ZrC [Fm-3m], Mn_i migration
functional: DFT-r2SCAN
Bader charge of Mn (at the transition state): 0.41 e
magnetic moment of Mn (at the transition state): 2.25 μB
relaxation volume (at the transition state): 18.7 Å³
shortest Mn-C distance (at the transition state): 1.86 Å
shortest Mn-Zr distance (at the transition state): 2.18 Å